1. IrNb₅ (space group Cmmm, #65), P = 12 GPa: MS-B86bl calculated bandgap energy 0.00 eV
2. CH₆F₆N₃As (space group R3̄m, #166), P = 4.5 GPa: HSE06+D3(BJ) calculated bandgap energy 5.17 eV
3. ZrCo2Al (space group Fm-3m), on the lattice of ZrCo2Ga: LDA density of states within about 0.2 eV of the Fermi energy 0.959 states/eV per atom, average Fermi velocity 2.392 10⁵ m/s, maximum spin magnetic moment on a single atom 0.000 Bohr magnetons, spin polarization around the Fermi energy 13.00 %
4. C12Cl8N4S2 (space group C2/m), at 2 GPa: r²SCAN+D3(BJ) volume 15.0 A^3/atom